DFT results

Formula, Symmetry, Method, Result
KGa2PaBr8, P2/m, r2SCAN+rVV10, Nv at 300 K 8.1e+19 cm⁻³; valence-band separation Ev1 − Ev2 0.39 eV
Sr2EuSbO6, P2_1/c, r²SCAN, Nv at 300 K 6.7e+19 cm⁻³; spacing between the uppermost valence band and the next one of like spin 0.01 eV; E_VBM − E_VBM(opposite spin) 0.83 eV
YVW2O8, P2/c, r2SCAN+U, Nv at 300 K 1.2e+20 cm⁻³; spacing between the uppermost valence band and the next one of like spin 0.02 eV; E_VBM − E_VBM(opposite spin) 2.34 eV
C18H22CuN4O8S2, P-1, r2SCAN+rVV10, Nv at 300 K 4.9e+20 cm⁻³; spacing between the uppermost valence band and the next one of like spin 1.27 eV; E_VBM − E_VBM(opposite spin) 1.09 eV
Bi12MnO20, C2, r2SCAN+U, Nv at 300 K 3.9e+20 cm⁻³; spacing between the uppermost valence band and the next one of like spin 0.69 eV; E_VBM − E_VBM(opposite spin) 0.91 eV
TlCaVF6, Imma, r2SCAN+U, Nv at 300 K 3.6e+20 cm⁻³; spacing between the uppermost valence band and the next one of like spin 0.10 eV; E_VBM − E_VBM(opposite spin) 2.20 eV
CaVO(AsO4), P2_1, r²SCAN, Nv at 300 K 2.5e+20 cm⁻³; spacing between the uppermost valence band and the next one of like spin 0.00 eV
Rb3TiCl6, P-1, r2SCAN+U+rVV10, Nv at 300 K 6.6e+20 cm⁻³; spacing between the uppermost valence band and the next one of like spin 1.69 eV; E_VBM − E_VBM(opposite spin) 1.78 eV
K3Na3VBr8, R-3m, r2SCAN+U+rVV10, Nv at 300 K 1.5e+21 cm⁻³; spacing between the uppermost valence band and the next one of like spin 0.00 eV; E_VBM − E_VBM(opposite spin) 1.62 eV
Tl2PbCu(NO2)6, Fmmm, r²SCAN, Nv at 300 K 5.3e+19 cm⁻³; spacing between the uppermost valence band and the next one of like spin 1.21 eV; E_VBM − E_VBM(opposite spin) 0.20 eV
RbPuO(PO4), C2/c, r²SCAN, Nv at 300 K 8.1e+20 cm⁻³; spacing between the uppermost valence band and the next one of like spin 0.17 eV; E_VBM − E_VBM(opposite spin) 1.47 eV
GaMo4Se4S4, F-43m, r²SCAN, Nv at 300 K 5.5e+20 cm⁻³; spacing between the uppermost valence band and the next one of like spin 0.04 eV; E_VBM − E_VBM(opposite spin) 0.10 eV
KLi2PbF8, P-1, r²SCAN, Nv at 300 K 1.4e+21 cm⁻³; spacing between the uppermost valence band and the next one of like spin 0.23 eV; E_VBM − E_VBM(opposite spin) 0.40 eV
SrPb2PuO6, C2/m, r²SCAN, Nv at 300 K 1.9e+20 cm⁻³; spacing between the uppermost valence band and the next one of like spin 0.59 eV; E_VBM − E_VBM(opposite spin) 0.76 eV
Li2InVF6, P1, r2SCAN+U, Nv at 300 K 4.3e+20 cm⁻³; spacing between the uppermost valence band and the next one of like spin 0.02 eV; E_VBM − E_VBM(opposite spin) 0.64 eV
TlIn2NpI6, R3, r2SCAN+rVV10, Nv at 300 K 6.6e+19 cm⁻³; spacing between the uppermost valence band and the next one of like spin 0.01 eV; E_VBM − E_VBM(opposite spin) 0.24 eV